Formula & Case & Method & Remark & Result \\
\hline
V_O in amorphous In-Zn-O (In:Zn = 2:1 at. ratio) & 168-atom sample no. 3, Fermi level at the conduction band minimum, against ½O2 & HISS & a learned potential made the glass; not checked against measurements; corrected for the glass's own relaxation & E_f at the most stable site (q = +2) 2.39 eV \\
O-site vacancy in amorphous quaternary In–Ga–Zn–O, In:Ga:Zn = 1:1:4 & 156-atom sample no. 2, Fermi level at the conduction band minimum, against ½O2 & HSE06 & a learned potential made the glass; not checked against measurements; corrected for the glass's own relaxation & E_f at the most stable site (q = +2) 1.96 eV \\
O-site vacancy in amorphous quaternary In–Ga–Zn–O, In:Ga:Zn = 3:2:1 & mean over samples, Fermi level at the conduction band minimum, against ½O2 & HSE06 & a learned potential made the glass; not checked against measurements & E_f at the most stable site (q = +2) 1.93 eV; E_f at the most stable site (q = 0) 2.31 eV \\
a-In-Ga-Zn-O (In:Ga:Zn = 3:1:2) containing an H_i defect & mean over samples, Fermi level at the conduction band minimum, against ½H2 & HSE06 (relaxed in HSE06) & a learned potential made the glass; not checked against measurements & E_f at the most stable site (q = +1) -1.25 eV; formation energy E_f at the most favorable site for charge -1, with the -1 state restricted to the hydride 0.77 eV \\
interstitial H in a-InGaZnO4 at a reduced density of 5.24 g/cm³ & 168-atom sample no. 7, Fermi level at the conduction band minimum, against ½H2 & DD-PBE0 & a learned potential made the glass; not checked against measurements & E_f at the most stable site (q = +1) -0.27 eV; formation energy E_f at the most favorable site for charge -1, with the -1 state restricted to the hydride -0.15 eV \\
a-In-Ga-Zn-O (In:Ga:Zn = 1:1:2) containing an H_i defect & 162-atom sample no. 8, Fermi level at the conduction band minimum, against ½H2 & r2SCAN & a learned potential made the glass; not checked against measurements & E_f at the most stable site (q = +1) -1.05 eV; formation energy E_f at the most favorable site for charge -1, with the -1 state restricted to the hydride 0.84 eV \\
a-In-Ga-Zn-O (In:Ga:Zn = 4:1:1) containing an H_i defect & 174-atom sample no. 2, Fermi level at the conduction band minimum, against ½H2 & HSE06 & a learned potential made the glass; not checked against measurements; includes a lasting rearrangement of the glass & E_form at the most stable site (OH beside 2 trapped e⁻, q = -1) 0.34 eV \\
O-site vacancy in amorphous quaternary In–Ga–Zn–O, In:Ga:Zn = 1:2:1 & 171-atom sample no. 5, Fermi level at the conduction band minimum, against ½O2 & HISS & a learned potential made the glass; not checked against measurements; corrected for the glass's own relaxation & E_f at the most stable site (q = +2) 3.81 eV; E_f at the most stable site (q = 0) 2.60 eV \\
a-Ga-Zn-O (Ga:Zn = 1:1) containing an H_i defect & 162-atom sample no. 2, Fermi level at the conduction band minimum, against ½H2 & HSE06 & a learned potential made the glass; not checked against measurements; includes a lasting rearrangement of the glass & E_form at the most stable site (OH beside 2 trapped e⁻, q = -1) -0.30 eV \\
an O vacancy in amorphous In-Ga-Zn oxide (In:Ga:Zn = 5:1:3) & 168-atom sample no. 5, Fermi level at the conduction band minimum, against ½O2 & HISS & a learned potential made the glass; not checked against measurements & E_f at the most stable site (q = +2) 2.50 eV \\
a-In-Ga-Zn-O (In:Ga:Zn = 2:2:1) containing an H_i defect & 168-atom sample no. 4, Fermi level at the conduction band minimum, against ½H2 & HSE06 & a learned potential made the glass; not checked against measurements; includes a lasting rearrangement of the glass & E_form at the most stable site (OH beside 2 trapped e⁻, q = -1) -0.74 eV \\
a-In-Ga-Zn-O (In:Ga:Zn = 1:4:1) containing an H_i defect & 174-atom sample no. 5, Fermi level at the conduction band minimum, against ½H2 & HSE06 (relaxed in HSE06) & a learned potential made the glass; not checked against measurements & E_f at the most stable site (q = +1) -0.91 eV; formation energy E_f at the most favorable site for charge -1, with the -1 state restricted to the hydride 0.33 eV; E_form at the most stable site (OH beside 2 trapped e⁻, q = -1) 0.07 eV \\